First-principles data

Zn3CdMg2Te6 (space group P3m1)
functional: evGW0@r²SCAN
calculated lowest direct band-gap energy E_dir: 2.482 eV

W2SrBa2O9 (space group R-3m), sheared by +3.38% between the [1-100] and [0001] axes
functional: DFT-PBEsol
calculated lowest direct band-gap energy E_dir: 2.735 eV

SrC2N2Se2 (space group C2/c)
functional: GW (G0W0 from r²SCAN)
calculated lowest direct band-gap energy E_dir: 5.843 eV

GaIn3N4 (space group I-42m)
functional: HSEsol+SOC
calculated lowest direct band-gap energy E_dir: 0.870 eV

VZnAgO4 (space group I-4), -0.8% (100) biaxial strain
functional: DFT (LDA)
calculated lowest direct band-gap energy E_dir: 2.027 eV

Al3P2As (space group Imm2), +0.8% (001) biaxial strain
functional: DD-r²SCANH
calculated lowest direct band-gap energy E_dir: 2.515 eV

Cd5S4Se (space group R3m)
functional: B3LYP
calculated lowest direct band-gap energy E_dir: 1.813 eV

stannite-type InZn2CuS4
functional: DFT-HSE06
calculated lowest direct band-gap energy E_dir: 2.057 eV